formula, symmetry, case, theory, remark, result, expt.
Ti2AlN MAX phase, -, "neutral vacancy on the titanium sublattice (VTi), 32 atoms/cell", DFT-PBEsol, -, density of states within about 0.4 eV of the Fermi level 0.445 states/eV per atom, -
monoclinic LaYTaNbO8, "P2, #3", -, DFT-PBEsol, -, hole mass (harmonic mean over directions) 1.855 m_e; energy of mixing from LaYTa2O8 and LaYNb2O8 in the P2 structure -0.464 meV/atom, -
monoclinic InSe, C2/m, "sheet, 1 layer", DFT (LDA), -, cleavage energy 0.34 J/m2, -
BiInTe3, C2/m, "sheet, 2 layers", PBE+D3(BJ), "doubtful: the cells may differ in a second way, such as a distortion that only some of them made, so their differences needn't come from the stated change", mean distance to the nearest neighbour 2.957 Å; height between the outermost atoms 17.61 Å; mean spacing of the layers 10.01 Å, -
hexagonal ZrWN2, "P-6m2, #187", -, DFT-PBEsol, -, lattice constant a 3.641 Å; lattice constant c 4.379 Å, -
SnSi7, Cmm2, "(010) surface, 14.3 Å film, hydrogen-capped", DFT-PBEsol, -, ionization potential 4.30 eV, -
L12-ordered Au3Cu(111) surface, -, 9.2 Å slab, DFT-PBEsol, "doubtful: the k-mesh, or the interpolation on it, may be too coarse", work function 5.12 eV, -
rhombohedral MnFeC2O6, "R-3, #148", "boron-for-carbon substitution (BC), sublattice concentration 1/8", LDA+U, not the ground state, net spin moment of the cell 37 μB; largest spin moment on one atom 4.650 μB, -
trigonal Hf2TiCN2, "P3m1, #156", "boron-for-carbon substitution (BC), sublattice concentration 1/4", DFT-r2SCAN, -, density of states within about 0.4 eV of the Fermi level 0.271 states/eV per atom, -
trigonal Mg3P2(10-11) surface, "P-3m1, #164", 12.5 Å slab, DFT-PBE, doubtful: it includes the strain energy of another functional's geometry, surface energy 0.92 J/m2, -
Al2CO, P-6m2, "neutral C vacancy, 32-atom cell, from the pure elements", r2SCAN+rVV10, doubtful: it includes the strain energy of another functional's geometry, formation energy 5.09 eV, -
hexagonal HfMoN2, "P-6m2, #187", -, DFT-PBEsol, -, density of states within about 0.2 eV of the Fermi level 0.612 states/eV per atom; mean Fermi velocity 2.858 10⁵ m/s; shear modulus (Hill average) 133.4 GPa; Young's modulus (Hill average) 350.2 GPa; elastic constant C11 503.3 GPa; elastic constant C12 202.5 GPa, -
hexagonal CuGa2SiN4(11-20) surface, "P-6m2, #187", 6.4 Å slab, DFT-PBE, doubtful: it includes the strain energy of another functional's geometry, surface energy 1.46 J/m2, -
rhombohedral TaWMoN3, "R3, #146", "neutral tantalum-on-molybdenum antisite defect (TaMo), supercell size: 24 atoms, reference: pure elements", PET-OMat-S (machine-learned potential), -, formation energy -1.53 eV, -
Ni(111) surface, -, 4.1 Å slab, DFT-PBE, -, surface energy 1.89 J/m2, Ni (Fm-3m): mean surface energy 2.28 J/m² (crystal-vapor)
CuCrSe2, R3m, "(11-20) surface, 7.3 Å film", DFT-r2SCAN, doubtful, density of states within about 0.2 eV of the Fermi level 0.169 states/eV per atom; spin polarisation near the Fermi level 100 %, -
trigonal SnGe2Se3(11-20) surface, "P3m1, #156", 4.0 Å slab, DFT-HSE06, -, ionization potential 5.17 eV, -
trigonal NiCu2Al3(10-10) surface, "P-3m1, #164", 10.7 Å slab, DFT-PBE, -, density of states within about 0.2 eV of the Fermi level 0.295 states/eV per atom, -
rhombohedral Si2CGe(11-20) surface, "R3m, #160", 3.4 Å slab, DFT-PBEsol, doubtful: it includes the strain energy of another functional's geometry, surface energy 0.62 J/m2, -
Si(001) surface, -, 21.8 Å film with H-terminated surfaces, DFT (LDA), -, electron affinity 4.22 eV, -
stannite Cu2ZnGeS4, -, "neutral vacancy on the germanium sublattice (VGe), 32 atoms/cell", DFT-r2SCAN, -, mean outward shift of the defect site's first shell of neighbours -0.083 Å; largest shift of a host atom 0.175 Å, -
Bi2SbAsS3Te3, -, 2D sheet, DFT-PBE, -, mean distance to the nearest neighbour 2.729 Å; height between the outermost atoms 7.359 Å; lattice constant a 4.092 Å; lattice constant b 7.177 Å; mean distance from Sb to its 3 nearest neighbours 2.716 Å; mean distance from As to its 3 nearest neighbours 2.450 Å, -
orthorhombic ordered TiSi0.75Ge0.25, "Fmmm, #69", -, SCAN, -, density of states within about 0.4 eV of the Fermi level 0.558 states/eV per atom, -
orthorhombic MgZn2O3, "Imm2, #44", -, SevenNet-0 (machine-learned potential), -, volume 12.4 Å³/atom, -